## Mn6Co5Ge (P3m1), (11-20) surface, slab: large
RPBE results
adsorption energy of atomic carbon at the GGA-RPBE level: 1.16 eV
adsorption energy of atomic oxygen at the GGA-RPBE level: -1.07 eV
RPBE adsorption energy difference E$_{ads}$(C) − E$_{ads}$(O): 2.23 eV

## ScHfBi (I4/mmm), no spin
r2SCAN+rVV10 results
compression modulus: 89 GPa

## CdCsTe$_{3}$Y (Cmcm)
r²SCAN results
shear modulus G: 12 GPa
modulus of elasticity in tension: 30 GPa

## C$_{7}$PSi$_{4}$V$_{20}$ (Cmm2), (011) slab
r²SCAN results
E$_{surf}$: 2.69 J/m2

## MgO$_{2}$ (Pa$\bar{3}$)
r2SCAN+rVV10 results
atomic volume: 9.3 Å^3/atom

## Si3As4 (P-43m)
r²SCAN results
atomic volume: 21.7 Å^3/atom

## O$_{25}$Pb$_{6}$Ta$_{8}$ (C2)
HSE results
enthalpy of formation: -2.46 eV per atom

## Fe$_{2}$La$_{2}$NP$_{2}$ (C2/m)
r²SCAN results
enthalpy of formation: -1.11 eV per atom

## Cu$_{64}$O (Fm$\bar{3}$m), spin-unpolarized
r²SCAN results
atomic volume: 11.4 Å^3/atom

## Sn(SCN)F (Pnma)
HSE06+D3 results
atomic volume: 19.3 Å^3/atom

## wurtzite-derived orthorhombic N$_{2}$SnZn (Pna2$_{1}$), (320) slab
r²SCAN results
remark: may be polar
E$_{surf}$: 1.69 J/m2

## Cu$_{6}$S$_{4}$Tl (I4/mmm)
r²SCAN results
theoretical energy gap: 0.00 eV

## rhombohedral AlPd, (14$\bar{5}$0) slab
r2SCAN+rVV10 results
E$_{surf}$: 1.91 J/m2

## As$_{2}$Ba$_{2}$Cd (Cmc2$_{1}$), (100) slab
r2SCAN+rVV10 results
ionisation energy I at the semilocal level: 3.55 eV
E$_{vac}$ − E$_{CBM}$ (semilocal DFT): 2.68 eV

## Cu$_{2}$O$_{15}$V$_{6}$ (P$\bar{1}$), (010) slab
r²SCAN results
remark: on (010), next to O and V
dissociation barrier of adsorbed H$_{2}$ (r2SCAN): 0.34 eV
r2SCAN activation energy for H$_{2}$ dissociation from the gas phase: 0.143 eV
DFT-r2SCAN energy of side-by-side H$_{2}$ dissociation products: -0.30 eV
TS energy for H$_{2}$ bond scission calculated with the r2SCAN meta-GGA: 0.14 eV

## HgMg$_{4}$S$_{5}$ (I$\bar{4}$), gap: HSE06
the Bethe-Salpeter equation (on r2SCAN's bands, from HSE06's gap) results
first bright exciton energy (based on the HSE06 gap): 3.17 eV

## AgAl$_{7}$Ba$_{2}$ (P4mm)
r²SCAN results
rms group velocity of electrons at the Fermi energy: 6.13 10⁵ m/s
ω$_{p}$,a: 4.11 eV
ω$_{p}$ (E ∥ b): 4.11 eV
unscreened plasma frequency along c: 2.92 eV

## Co$_{2}$PdTe$_{6}$ (P$\bar{3}$1m)
r2SCAN+rVV10 results
enthalpy of formation: -0.24 eV per atom

## GeHgK$_{2}$Te$_{4}$ (I$\bar{4}$2m)
r2SCAN+rVV10 results
shear modulus G: 12 GPa
modulus of elasticity in tension: 30 GPa

## CaAlSiO4F (C2/c)
DD-r2SCANH results
lowest direct band-to-band transition energy minus band gap in DD-r2SCANH: 0.00 eV

## Cd2Si2As3P (C2)
r²SCAN results
minimum swap energy ΔE$_{swap}$ over pairs of unlike atoms: 1.75 eV

## LiNe$_{63}$ (Fm$\bar{3}$m)
r²SCAN results
crystallographic density D$_{x}$: 1.71 g/cc
signed distance to the hull of all other phases (positive above): 31 meV atom⁻¹
E$_{coh}$ per atom: 0.03 eV per atom

## As$_{4}$BeCdSn$_{2}$ (I$\bar{4}$)
HSE results
theoretical lowest direct bandgap: 0.79 eV
theoretical energy gap including spin-orbit interaction: 0.67 eV

## Ba$_{3}$O$_{6}$P$_{2}$ (R$\bar{3}$m)
r²SCAN results
atomic volume: 17.2 Å^3/atom

## Cu$_{2}$LiPS$_{4}$ (Pmn2$_{1}$)
r²SCAN results
magnetic moment: 0.00 μB/atom

## AlNb$_{2}$ (P4$_{2}$/mnm), (210) slab
r²SCAN results
E$_{surf}$: 2.40 J/m2

## In$_{23}$LiSc$_{8}$ (P4/mmm)
r²SCAN results
compression modulus: 65 GPa

## Ag$_{2}$AlSr$_{2}$ (Immm), (110) slab
r²SCAN results
work function: 2.34 eV

## NaO$_{3}$Pa (Pm$\bar{3}$m)
r2SCAN+rVV10 results
atomic volume: 16.1 Å^3/atom

## cubic perovskite CaCsF$_{3}$
r²SCAN results
enthalpy of formation: -3.74 eV per atom

## CuMg$_{2}$ (Fddd), (100) slab
r²SCAN results
E$_{surf}$: 1.04 J/m2

## MoN$_{2}$Ti (P$\bar{6}$m2)
r²SCAN results
crystallographic density D$_{x}$: 7.35 g/cc
E$_{coh}$ per atom: 6.05 eV per atom
total density of states (TDOS) at E$_{F}$: 0.441 per eV per atom